First-principles data

Calculations on a Zn atom (bonded to 4 O at 1.92 to 1.98 Å) in amorphous InGaZnO4 of low density (5.53 g/cm³) (defect-free, quenched sample 4) with DFT (r2SCAN) (remark: such values missed their lab check; a learned potential made the glass) yield a ⁶⁷Zn quadrupole coupling constant (C_Q) of 16.4 MHz and a η (EFG) of 0.75.